La4 O4 Po1 Se1 [P4/mmm, tetragonal], temperature: 300 by Boltzmann equation in PET-MAD, on a structure that the potential relaxed and DFT didn't => average κ<sub>L</sub> at 300 K (MLIP, BTE) 8.00 W m-1 K-1, κ<sub>L</sub> along the highest-κ<sub>L</sub> direction (BTE, MLIP, 300 K) 10.64 W m-1 K-1, lattice contribution to the thermal conductivity at 300 K, minimized over direction (Boltzmann equation, ML interatomic potential) 2.72 W m-1 K-1, κ<sub>L</sub>,max/κ<sub>L</sub>,min at 300 K (MLIP, BTE) 3.91, isotopically pure mean κ<sub>L</sub> at 300 K (MLIP, BTE) 8.08 W m-1 K-1, mean relative phonon linewidth at 300 K (BTE, machine-learning potential) 1.4 %
Ca1 Ni5 [P6/mmm, hexagonal] by r²SCAN => enthalpy of formation -0.1 eV per atom
BaGaO(BO3) [P3] by r²SCAN => volumetric mass density 4.70 g cm⁻³, energy relative to competing phases 55 meV/atom, atomization energy per atom 5.83 eV per atom
Na2 O4 Rb1 Ta1 [P3<sub>1</sub>21, trigonal], temperature: 300 by Boltzmann equation in PET-MAD, on a structure that the potential relaxed and DFT didn't => average κ<sub>L</sub> at 300 K (MLIP, BTE) 1.37 W m-1 K-1, κ<sub>L</sub> along the highest-κ<sub>L</sub> direction (BTE, MLIP, 300 K) 1.41 W m-1 K-1, lattice contribution to the thermal conductivity at 300 K, minimized over direction (Boltzmann equation, ML interatomic potential) 1.29 W m-1 K-1, κ<sub>L</sub>,max/κ<sub>L</sub>,min at 300 K (MLIP, BTE) 1.09, isotopically pure mean κ<sub>L</sub> at 300 K (MLIP, BTE) 1.38 W m-1 K-1, mean relative phonon linewidth at 300 K (BTE, machine-learning potential) 3.8 %
Ge1 Hf1 Si1 [Cmcm, orthorhombic], compare: mixture by PBEsol => PBEsol equilibrium volume 16.67 Å^3/atom, formation energy calculated with the PBEsol functional -0.611 eV per atom
F1 I1 O3 Pb1 [Pm, monoclinic] by r²SCAN => magnetization M 0.0 μB per atom
hydrogen sulphide [Fmm2, orthorhombic] by time-dependent LDA => main EELS peak energy (TDDFT) 17.8 eV
Ba4GeTe2 [I-42d], start: r²SCAN by G0W0 from r2SCAN => smallest vertical quasi-particle gap at the G₀W₀ level with an r²SCAN reference 1.19 eV, difference between the direct and fundamental band gaps (G0W0 from r2SCAN) 0.00 eV